Simulation summary

When a substitutional Sc impurity at the Si site (Sc(Si)) in silicon carbodiimide nitride [#41] is calculated with HSE06 (remark: a further charge may be stable; not checked against measurements), the lowest stable charge is -1 e.
We ran PBEsol on HSE06 geometries on the Zn–N complex (Zn(Ga)–N(O)) in monoclinic gallium(III) oxide (charge +2, spin 1, on the Ga site with 4 O at a mean 1.84 Å and the O site with 3 Ga at a mean 1.91 Å, about C1 symmetry, nucleus: Ga with 5 O at 1.89 to 2.05 Å, 3.05 Å from the atom with the most spin) (remark: the ground state is unsure; the isotropic part lacks core polarization) and found that its isotropic ⁶⁹Ga hyperfine coupling a is 13.9 MHz and its axial ⁶⁹Ga hyperfine coupling b (A∥ = a + 2b) is 2.15 MHz.
We ran RPBE//rev-vdW-DF2 on the elementary step Rh(cod)(ads) → Rh(ads) + cod(ads) on Rh(100) (cod: 1,5-cyclooctadiene) (remark: the path may rise further; only an estimate, as no saddle converged) and found that its activation barrier from the adsorbed reactant is 1.83 eV.
When the N–N complex (N(O)–N(O)) in A-lanthana (charge -1, spin 1/2, on the O site with 6 La at a mean 2.73 Å and the O site with 4 La at a mean 2.39 Å, about Cs symmetry, nucleus: O with 4 La at 2.37 to 2.45 Å, 3.07 Å from the atom with the most spin) is calculated with HSE06 (remark: this charge is never the stable one), the isotropic ¹⁷O hyperfine coupling a is -3.22 MHz, the axial ¹⁷O hyperfine coupling b (A∥ = a + 2b) is -3.04 MHz, the quadrupole coupling eQVzz/h of ¹⁷O is -0.55 MHz, the field-gradient asymmetry η is 0.33, the net spin on the atom (in its Voronoi cell) is 0.020 electrons and the net s spin on the atom (in its PAW sphere) is 0.001 electrons.
We ran r²SCAN on the recoil ejection of GeCl from the surface of initially clean Ge(100)-p(2×2) (asymmetric dimers) with 6.3 Cl/nm² added (T = 0 K, supercell area 1.28 nm², outward normal recoil of the whole GeCl species, with its Ge atom 2.03 Å deeper than the topmost atom and 3 Ge–Ge bonds to the surface) and found that its mean length of its Ge-Ge bonds to the surface (before the kick) is 2.47 Å, its Ge-Cl bond length within the group (before the kick) is 2.16 Å and its total Bader charge of the group (before the kick) is -0.01 e.
We ran PBEsol on HSE06 geometries on the Na–Ge complex (Naᵢ–Ge(Si)) in α-quartz silica [#154] (charge 0, spin 1/2, about C1 symmetry, nucleus: O with 1 Si at 1.59 Å and 1 Ge at 1.82 Å, 1.82 Å from the atom with the most spin) (remark: this charge is never the stable one) and found that its isotropic ¹⁷O hyperfine coupling a is -119 MHz, its axial ¹⁷O hyperfine coupling b (A∥ = a + 2b) is -27.0 MHz and its net spin on the atom (in its Voronoi cell) is 0.170 electrons.
When the mean spectrum of 8 random O atoms in amorphous mixed oxide of indium, gallium and zinc in the atomic proportions 2:1:3 (pristine structure from quench run 6, 1 eV line broadening, absolute energy scale set by the measured peak of ZnO) is calculated with r2SCAN with half a core hole (remark: not checked against measurements; a learned potential made the glass), the peak cross-section of the O K-edge absorption (1st of 2 peaks) is 0.92 Mb and the peak cross-section of the O K-edge absorption (2nd of 2 peaks) is 0.97 Mb.
When initially clean Ag(111) after adsorption of 13.9 N atoms per nm² (periodic surface cell, 0.86 nm² in area) is calculated with RPBE//r2SCAN+rVV10 (remark: a rebuilt layer, which a real surface needn't reach; r2SCAN+rVV10 missed its lab check on level shifts; the slab may be too thin), the work function is 5.66 eV and the change in work function from the unmodified surface is 1.40 eV.
When an O atom (bonded to 4 Zn; 3.87 Å from the defect) at interstitial H (charge +1; as a hydroxyl; nearest metals Zn at 2.4 Å, Ga at 2.5 Å, Zn at 2.6 Å, Ga at 2.6 Å and Zn at 2.8 Å) in amorphous GaZnO_x (Ga/Zn = 1/5) is calculated with LAK on r2SCAN geometries (remark: such values missed their lab check; a learned potential made the glass), the quadrupole coupling C_Q of ¹⁷O is 4.08 MHz.
When a single iridium adatom on nickel (111) subjected to 1.5% in-plane biaxial compression is calculated with r2SCAN+rVV10 (remark: this method missed its lab check on metal adatoms), the adsorption energy from the free atom (negative if bound) is -5.138 eV.
We ran r2SCAN ΔSCF on r2SCAN+rVV10 geometries on a surface Si atom (bonded to 3 Ge, and to O of the adsorbate; 4.4 Å below the adsorbate-free surface's top heavy atom) beside reacted O3 (split into 3 × O (on Si)) on p(2×2) asymmetric-dimer phase of clean Si₀.₅Ge₀.₅(100) (adsorbate coverage of 0.82 per nm²) (remark: one random arrangement of the alloy; other products may be lower) and found that its core-level Si 2p3/2 binding energy (from the vacuum level of the adsorbate-free surface, calibrated to one measured line) is 105.08 eV, its core-level Si 2p3/2 binding-energy shift (relative to the substrate's own line) is 0.87 eV, its initial-state part of the Si 2p3/2 shift (relative to the substrate's own line) is 0.58 eV and its final-state (screening) part of the Si 2p3/2 shift (relative to the substrate's own line) is 0.29 eV.
We ran harmonic transition-state theory on r2SCAN+rVV10//rev-vdW-DF2 on the reaction SiCl* → Cl* + Si* on Ni-terminated δ-Ni2Si(100) (axes b < a < c) precovered with 15.3 Si per nm² (slab area 1.05 × 10⁻¹⁴ cm² per cell) (remark: the same calculation in rev-vdW-DF2 missed its lab check on clean surfaces' barriers; the surface itself rearranges; the barrier may be too high, as the path starts above the reactants' lowest state) and found that its log10 of the forward rate constant in s⁻¹ (200 °C) is 2.1, its log10 of the forward rate constant in s⁻¹ (300 °C) is 4.0 and its log10 of the forward rate constant in s⁻¹ (400 °C) is 5.4.